HSE06+D3(BJ) predicts that the O interstitial near the amorphous HfO₂/monolayer WSe₂ interface (0.2 Å into the monolayer WSe2 from interface 1, bonded to 1 Hf + 1 Se at charge 0, bonded to 3 Hf at charge -2) (remark: one site in one model; one charge is only metastable; the defect moves or rebonds away from this site; its depth differs with its charge; this method missed its lab check) has a (0/-2) charge transition level above the VBM of monolayer WSe₂ of -0.03 eV, a trap depth ε(0/-2) below the monolayer WSe₂ CBM of 1.78 eV, an Et − Ev (0/-2), a-HfO₂ of 2.33 eV, a depth of the (0/-2) defect level below the conduction band edge of amorphous HfO₂ of 3.22 eV, a (-1/-2) charge transition level above the VBM of monolayer WSe₂ of -1.22 eV and a trap depth ε(-1/-2) below the monolayer WSe₂ CBM of 2.97 eV.